HSE06, on the structure from r2SCAN predicts that Ca2VO3 (space group No. 164) has an electronic dielectric constant of 4.08.
r2SCAN predicts that a (11-21)-oriented Lu3Al surface (space group No. 194) has a work function φ of 3.20 eV.
r2SCAN gives MgAl2SnN4 (space group No. 121) a crystallographic density Dx of 4.37 g/cm3, a formation energy with respect to competing phases of 60 meV per atom and a cohesive energy per atom of 4.92 eV per atom.
r2SCAN gives CoH (space group No. 225) an average volume per atom of 6.7 Å^3/atom.
r2SCAN predicts that Ca2AlTiO5 (space group No. 46) has a shear elastic modulus of 66 GPa and a modulus of elasticity in tension of 171 GPa.
first-order quasi-harmonic phonons in HSE06 (with r2SCAN's k-mesh correction) gives CaDyScSe4 (space group No. 10) a HSE06 volume at room temperature including vibrational effects of 27.66 Å^3/atom and an absolute ratio of negative- to positive-Grüneisen mode contributions to thermal expansion at room temperature (HSE06) of 5 %.
r2SCAN+rVV10 gives a (102)-oriented HgTeSe2 surface (space group No. 4) a surface formation energy of 0.35 J m⁻².
r2SCAN+rVV10 gives GaAl3Sb4 (space group No. 215) a heat of formation of -0.23 eV per atom.
r2SCAN+U+rVV10 predicts that Ti3GeO8 (space group No. 65) has a bulk modulus B0 of 244 GPa.
r2SCAN+rVV10 predicts that Ba3Sn2P4 (space group P21/c) has a heat of formation of -0.96 eV per atom.
r2SCAN+rVV10 predicts that Ag2MgSnSe2S2 (space group C2) has a crystallographic density Dx of 4.80 g/cm3, a formation energy with respect to competing phases of 52 meV per atom and a cohesive energy per atom of 3.50 eV per atom.
r2SCAN gives clinoenstatite (MgSiO3) (space group No. 14) a heat of formation of -3.07 eV per atom. In experiments on it, the formation enthalpy is -3091.9 kJ/mol for Mg2Si2O6, or -3.2045 eV/atom (clinoenstatite, 298 K).
r2SCAN+rVV10 predicts that MgAg5Hg2 (space group No. 55) has an average volume per atom of 18.0 Å^3/atom.
r2SCAN predicts that AuPb (space group No. 194) has an average volume per atom of 25.5 Å^3/atom.
r2SCAN predicts that BiScO3 (space group No. 15) has a crystallographic density Dx of 7.28 g/cm3, a formation energy with respect to competing phases of 25 meV per atom and a cohesive energy per atom of 5.51 eV per atom.
r2SCAN0 gives grossite (CaAl4O7) a calculated smallest direct gap of 7.02 eV, a crystallographic density Dx of 2.94 g/cm3 and a formation energy with respect to competing phases of 10 meV per atom. As measured, CaAl4O7 (C2/c) has a density of 2.91 g/cm³ (293 K).